DFT results

PET-OMat-S (machine-learned potential) run on Hg5S2Se2Te (space group I-4m2) finished: elastic modulus C44 = 21.03 GPa, VRH Poisson's ratio = 0.350, longitudinal wave velocity of the polycrystalline aggregate = 2.864 km s⁻¹, aggregate shear-wave velocity VS = 1.377 km s⁻¹, ΘD (elastic) = 147.8 K